With r²SCAN, we obtain for TiNb₂Mo (110) in No. 216 (slab: large) an E_ads(F) from r2SCAN of -2.286 eV.